DFT results

We ran r2SCAN+rVV10 on a 6-atom Rh cluster on β-Si3N4(10-10) with 4.5 NH2 and 4.5 NH per nm² (lowest heaped or upright form) (remark: may include a change of the surface itself; an atom lies within the surface) and found that its net Bader charge on the cluster is -0.39 e and its net Hirshfeld spin moment on the cluster is 2.0 μB.